We ran r2SCAN on r2SCAN+rVV10 geometries on a C atom (in a molecule with no bond to the surface; bonded to O and Co; one of 6 alike) of intact adsorbed dicobalt hexacarbonyl tert-butylacetylene on SiO2 (amorphous, 4.1 surface OH per nm²) (coverage 0.69 per nm²) (remark: one small patch, and a learned potential made the glass; the surface is metastable, as it has a lower form) and found that its Q_Bader of C (ground state) is 1.01 e and its initial-state ΔBE(C 1s) range across like atoms (max − min) is 0.35 eV.

When a C atom (in C5H6F3O2; bonded to 3 H and C) of reacted trifluoroacetylacetone (enol) (turned into C5H6F3O2 (with H from the slab, on Si)) on hydrogen-passivated Si(100)-2×1 surface with a single H on every dimer atom (coverage 0.85 per nm²) is calculated with r2SCAN on r2SCAN+rVV10 geometries (remark: other products may be lower), the Q_Bader of C (ground state) is 0.02 e, the Bader charge of C with the core hole (hole charge included) is -1.12 e and the Bader electron gain ΔN of the adsorbate in response to core ionization (overestimates the transferred charge) is 0.08.

When a C atom (bonded to H, C and N, and to Ir of the surface; one of 2 alike) of intact adsorbed pyrrole on adsorbate-free Ir (111) facet (coverage 0.98 per nm²) is calculated with r2SCAN on r2SCAN+rVV10 geometries, the Q_Bader of C (ground state) is 0.17 e, the Bader charge of C with the core hole (hole charge included) is -0.79 e and the Bader electron gain ΔN of the adsorbate in response to core ionization (overestimates the transferred charge) is 0.86.

When a C atom (in C10H14CuO4; bonded to O and 2 C, and to 2 Mo of the surface) of the adsorbed product of the step Cu(acac)2 → Cu(acac)* + acac* on bare Mo(110) (coverage 0.89 per nm²) is calculated with r2SCAN on r2SCAN+rVV10 geometries (remark: the product may have lower forms), the Q_Bader of C (ground state) is 0.18 e, the Bader charge of C with the core hole (hole charge included) is -0.60 e and the Bader electron gain ΔN of the adsorbate in response to core ionization (overestimates the transferred charge) is 0.80.